tetragonal SrTiO3 in I4/mcm, Os on Ti's site, charge +1, spin 3/2, about C1 symmetry, nucleus: Os with 6 O at 1.93 to 1.96 Å, part of the defect and with the most spin; DFT-HSE06 (remark: transition-metal guests' couplings missed their lab check; much of the isotropic part may be the PAW potential's error; the PAW potential made test molecules' isotropic parts too large; some of the distortion may be the host's own; the orbital term is left out, and may be large; the isotropic part lacks core polarization; in a test radical the isotropic part was over 25% off the all-electron value); ¹⁸⁹Os HFC constant a_iso: -322 MHz
α-quartz SiO2(0001) with 9.7 geminal silanols per nm², reaction O-H* + AlMe3 → O-AlMe2* + CH4 (first ligand exchange), 1.44 nm² cell; ωB97M-V//r2SCAN+rVV10 with a CCSD(T) cluster correction (remark: r2SCAN+rVV10 missed its lab check on barriers); energy barrier measured from the adsorbed state: 0.83 eV; transition state energy with respect to the isolated reactants: -0.16 eV; reverse activation barrier measured from the adsorbed final state: 2.02 eV; ΔE‡_overall, largest rise from any state to a subsequent one, desorption step included: 0.83 eV
amorphous In-Zn oxide (In:Zn = 2:1), O atom (neighbours Zn at 2.08 Å (which has 5 O), In at 2.15 Å (6 O), In at 2.20 Å (5 O), In at 2.40 Å (5 O), In at 2.42 Å (6 O)), defect-free, quenched sample 5, 1 eV broadening, energy scale calibrated to ZnO's measured peak; LAK with a full core hole on r2SCAN geometries (remark: such values missed their lab check; a learned potential made the glass); oxygen K-edge photoabsorption onset (defined by σ reaching 0.25 Mb): 531.60 eV; spectral centroid Ec of the oxygen K-edge absorption in the range 528 to 548 eV: 538.06 eV; 1st peak energy in O K-XANES (of 4 peaks): 533.1 eV; O K-edge NEXAFS peak energy (2nd peak out of 4): 534.7 eV; oxygen K-edge NEXAFS peak position (3rd peak out of 4): 538.9 eV; E_peak (O K-edge XAS, peak 4 of 4): 547.0 eV
clean Si(001)-2×1, with its top two layers of Ge, band of the As-H stretch of AsH2 bonded to Ge (2 modes per cell) at the reacting site after the step AsH3(g) → AsH2* + H* (at the two atoms of one dimer (bare Ge and bare Ge)), supercell cross-section 2.4 nm²; DFT-PBEsol (remark: not checked against measurements; the product may have lower forms); IR band intensity per simulation cell (electric field along the surface normal): 3.9 km/mol
additional N atom in a-W2C, avg. over cells, w/o ZPE; PBEsol on rescaled r2SCAN geometries (remark: not checked against measurements; a most stable site has a host atom moved to another place, and a lower one may have been missed; the chain of hops may not join up in DFT; for H in metallic glasses such barriers are mostly above the measured ones; a learned potential made the glass); Ea for diffusion: 2.52 eV
fluorinated monoclinic HfO2(001), with 7.6 bridging F per nm², surface Hf atom (bonded to 5 O and 2 F, and to O of the adsorbate; 1.4 Å below the adsorbate-free surface's top heavy atom) beside reacted hexafluoroacetylacetone (enol) (split into C5HF6O2 (on Hf) and H (on O)), coverage 0.95 per nm²; r2SCAN+rVV10 (remark: one of several forms of this termination; the surface is metastable, as it has a lower form; other products may be lower); d_min(Hf–O): 2.03 Å; longest Hf–O bond: 2.31 Å; d_min(Hf–F): 2.06 Å; longest Hf–F bond: 2.17 Å; Hf–O(ads) bond length: 2.24 Å
decomposition of surface-bound CCNH to surface-bound CCN and hydrogen adatom on Pt(111); harmonic transition-state theory on rev-vdW-DF2 (remark: this method missed its lab check on barriers); decadic logarithm of the forward rate coefficient in s⁻¹ at 200 °C: 3.5; decadic logarithm of the forward rate coefficient in s⁻¹ at 300 °C: 5.2; decadic logarithm of the forward rate coefficient in s⁻¹ at 400 °C: 6.4; base-10 logarithm of the per-site reverse rate constant in s⁻¹ at 300 °C and unit coverages: 3.4
gas-phase abstraction Ti(CH3)2Cp2 + Cl → Ti(CH2)(CH3)Cp2 + HCl; PW6B95-D3(BJ)//ωB97X-D3(BJ) (remark: the same calculation in ωB97M-V missed its lab check on transition metals' reaction enthalpies); ΔH_rxn at 298 K: -29.2 kJ mol⁻¹
anatase polymorph of TiO2 with substitution of 1 Ti by Lu and 1 O by F in every 16 formula units, lowest-energy ordering among those searched, stress-free, space group Pm, ideal anatase axes with a ≤ b, single domain at 0 K, strain fixed; r2SCAN+rVV10 with PBEsol's Born charges and ε∞ (remark: this method missed its lab check; functionals disagree on whether it's polar; the cell is polar, so this may be a frozen ferroelectric's response); average total (electronic + ionic) dielectric constant: 62.2; static dielectric constant along a: 50.7; static dielectric constant along b: 110; zero-frequency relative permittivity for E ∥ c: 25.9
Ru(EtCp)2 adsorbed on Ru(10-15) precovered with 5.9 CO per nm², 1.69 nm² cell; r2SCAN+rVV10//rev-vdW-DF2 (remark: the same calculation in rev-vdW-DF2 missed its lab check on clean surfaces; an adsorbate's ring lies on the surface, and has nearly left its metal); adsorbate binding energy (negative = attractive): -3.43 eV; ΔΔE_ads vs. clean surface (positive = weaker binding): 0.21 eV
alpha-alumina in R-3c, substitutional silver impurity at the aluminum site (Ag_{Al}), charge -1, spin 1/2, about C1 symmetry, nucleus: O with 3 Al at 1.79 to 1.91 Å and 1 Ag at 2.08 Å, 2.08 Å from the atom with the most spin; r2SCAN on HSE06 geometries (remark: in a test radical the isotropic part was over 25% off the all-electron value); isotropic ¹⁷O hyperfine constant A_iso: -21.3 MHz; anisotropic ¹⁷O hyperfine coupling constant b (A∥ = a + 2b): -11.9 MHz
3C-silicon carbide in F-43m, substitutional iron impurity at the silicon site (Fe_{Si}), 3C polytype, charge -1, spin 5/2, about Td symmetry, nucleus: Fe with 4 C at 2.00 to 2.01 Å, part of the defect and with the most spin; DFT-HSE06 (remark: transition-metal guests' couplings missed their lab check; the orbital term is left out, and may be large); ⁵⁷Fe principal HFCC (least of the three by magnitude): -10.6 MHz; ⁵⁷Fe hyperfine coupling constant A2 (principal values A1, A2, A3 in order of magnitude): -10.6 MHz; ⁵⁷Fe HFC tensor eigenvalue of greatest magnitude: -10.6 MHz; ⁵⁷Fe Fermi contact hyperfine term due to core spin polarization: -25.0 MHz